DFT results

cubic CrGa$_{12}$ in Im$\bar{3}$, No. 204 was studied in GGA-PBEsol (remark: without LO-TO splitting), where its highest phonon wavenumber at q = 0 (without LO–TO splitting) equals 204 cm^-1.

Within PET-OMat-S (machine-learned potential), TiPt2Al in P4/mmm (remark: without LO-TO splitting) is found to have a highest phonon wavenumber at q = 0 (without LO–TO splitting) of 326 cm^-1.

Within PET-OMat-S (machine-learned potential), cubic TaWNiAl in F$\bar{4}$3m, No. 216 (remark: without LO-TO splitting) is found to have a highest phonon wavenumber at q = 0 (without LO–TO splitting) of 281 cm^-1.

Within PET-OMat-S (machine-learned potential), orthorhombic Pb$_2$MgSbAs in Cmc2$_1$, No. 36 (remark: without LO-TO splitting) is found to have a highest phonon wavenumber at q = 0 (without LO–TO splitting) of 225 cm^-1.

Within r²SCAN, tetragonal AuAlSe$_2$ in I$\bar{4}$2d, No. 122 (remark: without LO-TO splitting) is found to have a highest phonon wavenumber at q = 0 (without LO–TO splitting) of 351 cm^-1.

Within PET-OMAD-S (machine-learned potential), Li3VTe4 in P-43m (remark: without LO-TO splitting) is found to have a highest phonon wavenumber at q = 0 (without LO–TO splitting) of 371 cm^-1.

orthorhombic TiTa$_2$RhAl$_8$ in Pmm2, No. 25 was studied in PET-OMat-S (machine-learned potential) (remark: without LO-TO splitting), where its highest phonon wavenumber at q = 0 (without LO–TO splitting) equals 359 cm^-1.

Within HSE06, hexagonal KIrS$_2$ in P6$_3$/mmc, No. 194 (remark: without LO-TO splitting) is found to have a highest phonon wavenumber at q = 0 (without LO–TO splitting) of 356 cm^-1.

Within GGA-PBEsol, Rb2NbO3F in I4mm (remark: without LO-TO splitting) is found to have a highest phonon wavenumber at q = 0 (without LO–TO splitting) of 784 cm^-1.

Within MACE-MPA-0 (machine-learned potential), monoclinic Pt$_5$Ge in C2/m, No. 12 (remark: without LO-TO splitting) is found to have a highest phonon wavenumber at q = 0 (without LO–TO splitting) of 223 cm^-1.

hexagonal LaCuGe in P$\bar{6}$m2, No. 187 (+0.75% biaxial strain in the (0001) plane) was studied in r²SCAN (remark: without LO-TO splitting), where its highest phonon wavenumber at q = 0 (without LO–TO splitting) equals 205 cm^-1.

Within HSE06+D3(BJ), triclinic C$_{10}$H$_4$N$_2$S$_2$ in P$\bar{1}$, No. 2 (remark: without LO-TO splitting) is found to have a highest phonon wavenumber at q = 0 (without LO–TO splitting) of 3240 cm^-1.

Within PET-OMat-S (machine-learned potential), Zr4Ni5Pt3Sn4 in P-43m (remark: without LO-TO splitting) is found to have a highest phonon wavenumber at q = 0 (without LO–TO splitting) of 202 cm^-1.

Within PET-OMat-S (machine-learned potential), AgCd in Pm-3m (+2.25% biaxial strain in the (001) plane) (remark: without LO-TO splitting) is found to have a highest phonon wavenumber at q = 0 (without LO–TO splitting) of 122 cm^-1.

cubic CaMgAl$_4$ in F$\bar{4}$3m, No. 216 was studied in MACE-MPA-0 (machine-learned potential) (remark: without LO-TO splitting), where its highest phonon wavenumber at q = 0 (without LO–TO splitting) equals 280 cm^-1.

Within PET-OMat-S+D3(BJ) (machine-learned potential), triclinic C$_{10}$H$_{10}$Cl$_2$CdN$_6$O$_2$ in P$\bar{1}$, No. 2 (at 3 GPa) (remark: without LO-TO splitting) is found to have a highest phonon wavenumber at q = 0 (without LO–TO splitting) of 3377 cm^-1.